Calculated properties

## Pmn2₁ AgCd₂GaS₄(100)/Fm3̄m GeTe(100) heterojunction
r2SCAN+rVV10 with HSE06 band edges results
ΔEv (film relative to the substrate): -1.75 eV
ΔEc (film relative to the substrate): 0.20 eV

## Pb(111) on top of LaScO₃(100) (orthorhombic perovskite structure)
r2SCAN+rVV10 with HSE06 band edges results
Schottky barrier to the conduction band: 2.29 eV

## Fm3̄m MgO(100)/Fm3̄m TaN(100) stack, which rearranged
r2SCAN+rVV10 results
remark: an idealized interface; this method failed its lab check
relaxed-ion interfacial 1/C: -1.7 m²/F
EOT increase with ions allowed to relax: -0.6 angstrom

## Ag(001) on top of GeO₂(110) (rutile structure)
r2SCAN+rVV10 with HSE06 band edges results
Schottky barrier to the conduction band: 0.45 eV

## 1L phosphorene in contact with Pd(100)
r2SCAN+rVV10 with HSE06 band edges results
remark: this method failed a lab check: a barrier's change between two contacts, against spectra
Schottky barrier to the conduction band: 0.49 eV
Schottky barrier to the valence band: 1.027 eV

## amorphous SiO2/largely crystalline HfO2 with an oxide layer of 50% Pr and 50% Ti, at 3.6×10¹⁴ cations/cm²
DFT (r2SCAN) results
remark: a learned potential made the glass; this method failed its lab check
Vt shift: -0.266 V
increase in total thickness (Δd): 1.353 angstrom
energy per cation relative to the crystalline oxide: -0.273 eV

## Fm-3m Co(111) on P-3m1 La2O3(0001)
r2SCAN+rVV10 results
minimum atom–atom distance between film and substrate: 2.16 angstrom
interface dipole potential: 2.12 eV

## crystalline W₃HfC₄/a-HfO₂ stack, with 2 interfacial O atoms per nm²
DFT (r2SCAN) results
remark: a learned potential made the glass; this method failed its lab check
effective work function: 4.847 eV

## Pd₃Pb/β-Ga₂O₃(001) interface
DFT (r2SCAN) results
energy per unit interface area: 1.80 J m⁻²

## P4̄m2 Ga₂AsP(112) [zincblende (110)]/F4̄3m ZnTe(110) heterojunction
r2SCAN+rVV10 with HSE06 band edges results
ΔEv (film relative to the substrate): 0.18 eV
ΔEc (film relative to the substrate): -0.09 eV

## Fm3̄m PbSe(100)/F4̄3m ZnTe(100) heterojunction, lattice match 2
r2SCAN+rVV10 results
remark: this method missed its lab check
ΔEv (film relative to the substrate): -0.27 eV
ΔEc (film relative to the substrate): -1.67 eV

## Fm3̄m MgS(100)/R3̄c Al₂O₃(112̄3) heterojunction
r2SCAN+rVV10 with HSE06 band edges results
ΔEv (film relative to the substrate): 2.69 eV
ΔEc (film relative to the substrate): -1.67 eV

## NbPd3 on c-BN(001)
DFT (r2SCAN) results
energy per unit interface area: 3.84 J m⁻²

## 4H SiC(112̄0)/F4̄3m BN(100) heterojunction
r2SCAN+rVV10 with HSE06 band edges results
ΔEv (film relative to the substrate): 0.21 eV
ΔEc (film relative to the substrate): -2.44 eV

## Pt/AlP(110) interface
DFT (r2SCAN) results
energy per unit interface area: -1.46 J m⁻²

## P2₁ HfZrO₄(102̄) [ferroelectric hafnia (210)]/Pnna BiTaO₄(010) stack
r2SCAN+rVV10 results
work of separation (WoS): 1.42 J m⁻²
minimum atom–atom distance between film and substrate: 2.05 angstrom
interface dipole potential: 1.34 eV

## Fm3̄m Ir(100)/Fm3̄m Co(100) stack
r2SCAN+rVV10 results
work of separation (WoS): 5.10 J m⁻²
minimum atom–atom distance between film and substrate: 2.34 angstrom
contact potential across the interface: 1.25 eV

## Ge/Si(110) heterojunction with H incorporated interstitially at the interface, sheet concentration of 1.59×10¹⁴ atoms/cm²
hybrid DFT (HSE06) results
segregation energy from bulk Si: 0.04 eV
segregation energy from bulk Ge: 0.06 eV
transfer energy from bulk Si to bulk Ge: -0.02 eV

## Pm-3m YPt3(111) on P3121 Se(10-10)
r2SCAN+rVV10 results
remark: this method failed a lab check: work of separation
work of separation (WoS): 1.89 J m⁻²

## NiGe(101)/Ge(111) contact with Sn dopant atoms on interfacial Ge sites, sheet concentration of 1.79×10¹⁴ atoms/cm²
hybrid DFT (HSE06) results
remark: an idealized interface; the same calculation in r2SCAN failed its lab check
site energy w.r.t. the main interface site (substitutional, bulk-like Ge): 0.54 eV
substitutional impurity energy in the third atomic plane of germanium, referenced to the principal interface site: 0.44 eV
relative energy when substituting for Ge in the first NiGe atomic layer (main interface site = 0): 0.00 eV
relative energy (Ge site in bulk-like NiGe vs. main interface site): 0.47 eV

## Y₃Pt/a-HfO₂ stack
DFT (r2SCAN) results
remark: a learned potential made the glass; this method failed a lab check: effective work function on HfO₂
effective work function: 3.275 eV

## Ir(111) on Ta3N5(011) (pseudobrookite structure)
r2SCAN+rVV10 with HSE06 band edges results
Schottky barrier to the conduction band: 0.48 eV

## R3m MoS₂(0001)/P6₃/mmc BN(0001) heterojunction
r2SCAN+rVV10 with HSE06 band edges results
ΔEv (film relative to the substrate): 0.89 eV
ΔEc (film relative to the substrate): -3.22 eV

## P41212 TeO2(100) on Fm-3m BaO(100)
r2SCAN+rVV10 with HSE06 band edges results
ΔEv (film relative to the substrate): -1.27 eV
ΔEc (film relative to the substrate): -0.37 eV